Computed values

Sr₂AsBr in R-3m by DFT (PBEsol) -> mean atomic volume 31.9 Å³ per atom
Ag₃VSSe₃ in R3m by HSE12s -> theoretical lowest direct band-gap energy E_dir 1.949 eV, hole effective mass (harmonic mean over directions) 0.675 m₀, Hill-averaged shear modulus G_H 8.00 GPa, VRH-averaged elastic modulus E 20.99 GPa, stiffness matrix element C11 27.18 GPa, stiffness matrix element C12 11.64 GPa
YTaN2O in P4mm, at 10 GPa by LAK -> hole effective mass (harmonic mean over directions) 0.473 m₀
Ti₄AlN₃ in P6₃/mmc, +1.2% (0001) biaxial strain by DFT (PBEsol) -> strain component in the direction normal to (0001) -0.649 %
FeBiO in R-3m by DFT (r2SCAN) -> DOS near E_F (about ±0.2 eV) 0.530 states/eV per atom, maximum local spin moment 3.732 Bohr magnetons
Sn₂Ge₃Te₅ in R-3m by DFT (PBEsol) -> formation energy per atom -0.16 eV/atom
alpha-Ta₂C by rev-vdW-DF2 (remark: doubtful) -> average band velocity magnitude at E_F 4.100 10⁵ m/s
TaMo₃S₈ in Imm2, P = 3 GPa by SCAN+rVV10 -> mean atomic volume 17.3 Å³ per atom
C7H5P in Pc by optB88-vdW -> electron effective mass m* 2.44 m₀
BaScAl₂O₆ in R-3 by MACE-MPA-0 (machine-learned potential) (remark: without LO-TO splitting) -> ω_max(Γ) 523 1/cm
SrCaO₄ in C2 by DFT (PBEsol) -> transverse sound velocity v_t of the polycrystalline aggregate 3.190 km s⁻¹, θ_D from elastic constants 443.7 K
Pd₃Co₇ in C2/m by DFT (PBEsol) -> volumetric mass density 10.27 g/cm^3, ⟨d_NN⟩ 2.505 Å, a-axis length 13.02 Å, unit-cell parameter b 3.619 Å, cell parameter along the c axis 5.126 Å, conventional unit cell angle β 101.4 deg
Cd2Hg2ZnSe5 in I-4m2, +1% uniaxial strain along [001] by N12 -> mean atomic volume 27.7 Å³ per atom
Na₂BaSiSe₄ in I-42m by MVS -> theoretical lowest direct band-gap energy E_dir 3.008 eV
KCs₃I₄ in Cmmm by DFT (r2SCAN) -> electron effective mass m* 0.36 m₀
monoclinic Y2O3 in C2/m, +4.5% biaxial strain in the (010) plane by DFT (r2SCAN) -> hole effective mass (harmonic mean over directions) 1.404 m₀, strain energy 44.01 meV per atom, mean in-plane stress (negative in compression) 11.34 GPa
Hf₃Si in Cmcm by DFT (r2SCAN) -> mean atomic volume 19.1 Å³ per atom
Li₂BeSnSe₄ in I-4, P = 1.5 GPa by DFT (PBEsol) -> hole effective mass (harmonic mean over directions) 0.505 m₀
Mg2Zn3O5 in Imm2, -4.5% biaxial strain in the (001) plane, other dimensions held by DFT (PBEsol) -> electron effective mass m* 0.26 m₀
InSeCl in P3m1 by r2SCAN+D3(BJ) (remark: doubtful) -> hole effective mass (harmonic mean over directions) 0.491 m₀
CoNi₅S₈ in F-43m, uniaxially strained by +1.6% along [110] by PET-MAD-S 1.6 (machine-learned potential) -> mean atomic volume 14.7 Å³ per atom
Hf₃Se₂Te₄ in P-3m1 by rVV10 -> wavenumber of the lowest-lying optical phonon at the Brillouin zone centre (negative if imaginary) 17.99 1/cm
Mg₃La₄Ge in P4/mmm, +1.5% (110) biaxial strain by DFT (r2SCAN) -> DOS near E_F (about ±0.2 eV) 0.950 states/eV per atom, strain energy 3.313 meV per atom, mean in-plane stress (negative in compression) 1.170 GPa
TaNi₂Si₂ in I4/mmm by DFT (PBEsol) -> DOS near E_F (about ±0.2 eV) 0.489 states/eV per atom, Hill-averaged shear modulus G_H 83.75 GPa, VRH-averaged elastic modulus E 222.7 GPa, stiffness matrix element C11 283.9 GPa, stiffness matrix element C12 186.2 GPa, stiffness matrix element C13 171.9 GPa